Task: estimate the r2SCAN result for CdGaAsS [R3m].
Answer: heat of formation -0.63 eV/atom